{"compound": "diffusion of silicon along the Σ5 (210)[001] symmetrical tilt grain boundary in body-centered cubic molybdenum", "method": "PBEsol", "remark": "the same calculation in r2SCAN missed its lab check; may depend on the cell's width", "migration barrier of the Si interstitial or interstitialcy (along [1-20]) [eV]": 2.16}
{"compound": "alpha-quartz silica", "system": "sulfur–zirconium defect pair (S_O–Zr_Si), net spin 0 μB at charge +2 and 1 μB at charge +1, in a metastable form at charge +1", "method": "HISS + one-dimensional multiphonon theory with HSE06 coupling", "remark": "it has rearranged away from the named sites; a lower electronic state was found; the carrier changes its orbital on the way; one vibration describes it poorly; from an extrapolated curve; other routes probably dominate; such values missed their lab check badly, and real capture can be far faster", "direct multiphonon capture cross-section at 300 K (electron capture at charge +2) [cm²]": 5.2e-21}
{"compound": "diamond cubic silicon", "space_group": "No. 227", "system": "tin–tellurium defect pair (Sn_Si–Te_Si), charge +1, spin 1/2, about C3v symmetry, nucleus: Si with 4 Si at 2.35 to 2.36 Å, 5.74 Å from the atom with the most spin, mean of 3 alike", "method": "PBEsol on HSE06 geometries", "remark": "probably depends on the cell's size", "net spin on the atom (in its Voronoi cell) [electrons]": 0.004}
{"compound": "amorphous ternary oxide containing indium and zinc in a mole ratio of 1 to 3", "system": "In atom (bonded to 4 O at 2.01 to 2.10 Å), defect-free, quenched sample 5", "method": "HSE06 on r²SCAN geometries", "remark": "such values missed their lab check, which had only other elements; a learned potential made the glass", "quadrupole coupling C_Q of ¹¹⁵In [MHz]": 302}
{"compound": "the reaction Si2H6* → 2 SiH3* on Si-terminated C54-TiSi2(111) precovered with 10.3 CH3 per nm²", "system": "1.36 nm² cell", "method": "harmonic transition-state theory on optB88-vdW//rev-vdW-DF2", "remark": "the same calculation in rev-vdW-DF2 missed its lab check on clean surfaces' barriers; the layer has a lower arrangement that the search missed; the barrier may be too high, as the path starts above the reactants' lowest state; the surface itself rearranges; the program warned about an electronic state; counts from the reactant's rearranged layer; the top may be too high, as its layer is in a higher form than the reactant's; may include a further rebuilding of the surface; the barrier may be too low, as DFT didn't follow the whole path", "log10 of the reaction probability per collision from the gas (300 °C, if the layer doesn't block it)": -26.2}
{"compound": "hexagonal Al1 N1 Ti2", "space_group": "No. 194", "system": "boron in an interstitial position, most stable site, B next to 3 Al and 6 Ti, B taken from B2H6 with release of H2", "method": "RPBE on rescaled r²SCAN geometries", "remark": "not checked against measurements", "solution energy (without zero-point energy) [eV]": 1.13, "solution energy (with zero-point energy from r2SCAN) [eV]": 0.79}
{"compound": "amorphous In-Ga oxide (In:Ga = 2:1)", "system": "O atom (bonded to 3 In and 1 Ga at 1.92 to 2.39 Å), defect-free, quenched sample 5", "method": "r2SCAN", "remark": "such values missed their lab check; a learned potential made the glass", "quadrupole coupling C_Q of ¹⁷O [MHz]": 2.58, "field-gradient asymmetry η": 0.47}
{"compound": "F-43m BP host with tellurium incorporated at 1.56% of the phosphorus lattice positions (6.7×10²⁰ cm⁻³)", "system": "periodic array of neutral dopants, at the undoped r2SCAN lattice, no spin-orbit coupling", "method": "LAK on r²SCAN geometries", "remark": "not checked against measurements", "shift of the valence band edge on doping (aligned at the host's cores) [eV]": -0.023, "spectral weight kept by the valence band edge [%]": 99, "share of the valence band edge on Te [%]": 1.1, "shift of the conduction band edge on doping (aligned at the host's cores) [eV]": -0.064, "spectral weight kept by the conduction band edge [%]": 97, "share of the conduction band edge on Te [%]": 3.7}